formula, space group, system, method, remark, result
amorphous indium gallium oxide with an atomic In:Ga ratio of 1:5, -, "Ga atom (bonded to 4 O; 2.61 Å from the defect) at interstitial H (charge -1; as a hydroxyl; nearest metals In at 2.5 Å, Ga at 2.6 Å, Ga at 2.6 Å, In at 3.0 Å and Ga at 3.2 Å)", r2SCAN, "such values missed their lab check; a learned potential made the glass; metals trap two of the electrons, and in HSE06 such forms are almost never as stable as charge +1", quadrupole interaction constant C_Q of the ⁷¹Ga nucleus 24.8 MHz; electric-field-gradient (EFG) asymmetry η 0.19
"amorphous multicomponent oxide with In, Ga and Zn cations in a mole ratio of 3:2:1", -, "O atom (bonded to 1 In, 1 Ga and 1 Zn; 3.40 Å from the defect) at an O vacancy holding two H (charge +2; as one H on metal and a hydroxyl; the missing O was bonded to 1 In, 1 Ga and 1 Zn; nearest metals Zn at 1.9 Å, Ga at 1.9 Å, In at 2.3 Å, Ga at 3.3 Å and In at 3.7 Å)", LAK on r2SCAN geometries, such values missed their lab check; a learned potential made the glass, ¹⁷O C_Q 4.58 MHz
amorphous In-Ga-Zn oxide (In:Ga:Zn = 4:1:1), -, "In atom (with a share of the trapped electrons; neighbours O at 2.14, 2.18, 2.19, 2.19 and 2.38 Å; nearest metal In at 2.79 Å; 2.05 Å from the defect) at an O vacancy (charge 0; the missing O was bonded to 4 In; nearest metals In at 2.0 Å, In at 2.1 Å, In at 2.5 Å, In at 2.7 Å and Ga at 3.4 Å)", r2SCAN, "such values missed their lab check, which had only other elements; a learned potential made the glass", ¹¹⁵In nuclear quadrupole coupling constant (C_Q) -82 MHz; electric-field-gradient (EFG) asymmetry η 0.74
Ga-substituted polar orthorhombic ZrO₂ with Ga on 12.5% of cation sites and 3.12% of the O sites vacant to compensate it, -, "epitaxially strained to the (001) plane of the polar phase at 0% biaxial strain, in its own lowest-energy orientation, single Zr₂₈Ga₄O₆₂ SQS", r2SCAN+rVV10, the best-oriented polar phase is strongly distorted, effective CN of Ga 5.1; average bond length of Ga 1.956 Å; effective CN of Zr 6.3; average bond length of Zr 2.129 Å; effective CN of O 3.2; average bond length of O 2.105 Å
"H_O (one H in an O vacancy) in amorphous In₂O₃, modelled in 150-atom cells", -, "charge q = +1, H threefold coordinated to In at 2.07, 2.12 and 2.34 Å, with its closest O 2.47 Å away", r2SCAN, a learned potential made the glass; this method's wavenumbers just missed their lab check, highest harmonic vibrational frequency of H 988 cm^-1; Bader charge of the hydrogen atom -0.51 e
"amorphous multicomponent oxide with In, Ga and Zn cations in a mole ratio of 5:1:6", -, "Zn atom (bonded to 4 O at 1.91 to 2.01 Å) (the lower in coupling of 2 such), quenched structure 7, no defects", r2SCAN with semicore states, such values missed their lab check; a learned potential made the glass, ⁶⁷Zn quadrupole coupling constant (C_Q) 19.4 MHz
V_Al near the interface of coherently strained Al₀.₂₅Ga₀.₇₅N on GaN(0001), -, "4.2 Å into Al₀.₂₅Ga₀.₇₅N off interface 1, where GaN presents its Ga face (0001) to Al₀.₂₅Ga₀.₇₅N, 4×N coordination", HSE06, one site in one model; the defect moves or rebonds away from this site; this method missed its lab check, "E(+4/+3) − EV, with EV of GaN 0.09 eV; trap level (+4/+3) below EC of GaN 3.12 eV; E(+4/+3) − EV, with EV of Al₀.₂₅Ga₀.₇₅N 0.27 eV; trap level (+4/+3) below EC of Al₀.₂₅Ga₀.₇₅N 3.45 eV; E(+3/+2) − EV, with EV of GaN 0.90 eV; trap level (+3/+2) below EC of GaN 2.31 eV"
"amorphous multicomponent oxide with In, Ga and Zn cations in a mole ratio of 2:3:1", -, "Ga atom (bonded to 4 O at 1.81 to 1.95 Å), quenched structure 7, no defects", r2SCAN with semicore states, such values missed their lab check; a learned potential made the glass, quadrupole interaction constant C_Q of the ⁷¹Ga nucleus -29.1 MHz
gaseous MgPh2, -, name: diphenylmagnesium, binary-encounter-Bethe (BEB) theory on Hartree-Fock orbitals with an ωB97M-V threshold, not checked against measurements, total electron-impact ionization cross section Q_ion(70 eV) 29.0 Å²; total electron-impact ionization cross section Q_ion(100 eV) 27.8 Å²; total electron-impact ionization cross section Q_ion(200 eV) 21.6 Å²; total electron-impact ionization cross section Q_ion(500 eV) 12.5 Å²; total electron-impact ionization cross section Q_ion(1000 eV) 7.55 Å²
reaction SiCH3* → CH3* + Si* on Mo/Si-terminated tetragonal MoSi2(110), -, -, harmonic transition-state theory on RPBE//rev-vdW-DF2, -, log10 of the rate constant of the forward reaction in s⁻¹ at 200 °C -1.1; log10 of the rate constant of the forward reaction in s⁻¹ at 300 °C 1.2; log10 of the rate constant of the forward reaction in s⁻¹ at 400 °C 2.8; base-10 logarithm of the per-site reverse rate constant in s⁻¹ at 300 °C and unit coverages 8.6
"La-doped β-Ga₂O₃ (C2/m, 1.67% of Ga sites substituted, 6.3×10²⁰ cm⁻³)", -, "neutral dopants periodically arranged on sites with 6-fold oxygen coordination, undoped lattice constants from r2SCAN, SOC omitted", TASK on r2SCAN geometries, not checked against measurements, number of free carriers per dopant atom in the host bands 0.00
an O vacancy near the interface of HfO2/SiO2 on Si0.75Ge0.25(001) strained to Si, -, "2.6 Å into the amorphous SiO2 from interface 1, the upper (001) face of Si0.75Ge0.25 against SiO2, total charge 0, reaction: among the atoms of Si-Si + HF, a step that breaks F-H and forms Hf-O, O-Hf, Si-H and Si-F", r2SCAN, one path at one site in one model; a more direct path may be much lower; the reactants have a lower arrangement; not checked against measurements, ΔE‡ (forward) 0.70 eV
Ru substituting for Si at the coincidence interface of Si-terminated CoSi2(111) with Ru(0001), -, "area per solute 0.86 nm², surface cell ratio 7:13, relative rotation 5.2°, residual Ru strain 2% / 2%", RPBE, "not checked against measurements; an idealized interface, with no sites tried inside the Ru; the solute relaxes over 1 Å off that site", "ΔE_seg for the lowest-energy segregation site, bulk CoSi₂ substitutional reference (negative = attractive) -0.27 eV"
hexagonal La₂O₃, "P-3m1, no. 164", "Hf_La–Oᵢ complex, charge 0, spin 1/2, about Cs symmetry, nucleus: La with 7 O at 2.33 to 2.92 Å, 5.27 Å from the atom with the most spin", PBEsol on HSE06 geometries, this charge is never the stable one, atomic spin population (Voronoi partitioning) 0.001 electrons
SiO₂ on (001) silicon (model 3), -, Si atom (bonded to 4 Si at 2.31 to 2.36 Å; 2.4 Å from the defect's centre; 4.8 Å into the Si from the interface) at a Si vacancy (charge +1; spin moment 1 μB; 3.4 Å into the Si from the interface) in a stack, PBEsol ΔSCF on HSE06 geometries, atoms' shifts narrowly missed their lab check; one small model of the interface; atoms move off their sites; the defect has rebonded away from its first site; the frozen core made Si's shifts 12% too large in test molecules, contribution of initial-state effects to the silicon 2p XPS shift compared with the same atom without the defect 0.21 eV; core-hole screening contribution to the Si 2p shift with respect to the same atom in the absence of the defect -0.04 eV
o-phase Hf₀.₅Zr₀.₅O₂(100) on an amorphous SiO₂ layer, -, "O vacancy with added Cl (charge +1; 0.6 Å into the orthorhombic Hf0.5Zr0.5O2 from the interface; nearest its centre are Cl at 0.0 Å, Zr at 2.4 Å and Hf at 2.5 Å) in a stack", PBEsol on HSE06 geometries, atoms' shifts narrowly missed their lab check; one small model of the interface; the alloy is an ordered stand-in, "defect-induced Zr 3d BE shift in the initial-state approximation (one atom, 2.4 Å from the defect center) 0.45 eV; defect-induced Hf 4f BE shift in the initial-state approximation (one atom, 2.5 Å from the defect center) 0.67 eV; defect-induced initial-state O 1s binding-energy shift for one atom 2.7 Å from the defect center (lower-valued of 2 site types at that distance) 0.10 eV; initial-state ΔBE(O 1s) due to the defect (single atom, higher ΔBE of 2 site types 2.7 Å from defect center) 0.30 eV; defect-induced O 1s core-level binding energy shift (initial-state approximation, mean of 2 atoms at 2.8 Å from the defect centre) 0.15 eV; defect-induced Si 2p BE shift in the initial-state approximation (one atom, 2.8 Å from the defect center) 0.35 eV"